Computed values

BaLa2Si28N40 [P1]
functional: DFT-r2SCAN
Young's modulus: 257 GPa

orthorhombic ordered Ba0.5Sr0.5Ge0.5Si1.5 [Pnma]
functional: DFT-r2SCAN
Young's modulus: 58 GPa

tetragonal GdPaO4 [P4/mmm]
functional: DFT-r2SCAN
Young's modulus: 230 GPa

Na2Tl5Ag3Mg2Hg2S14 [C222]
functional: DFT-r2SCAN
Young's modulus: 35 GPa